Compound, Space group, Functional, Density of states within about 0.2 eV of the Fermi level [states/eV per atom], Mean Fermi velocity [10⁵ m/s]
BeCo2Si, Fm-3m, PBE, 0.416, 3.113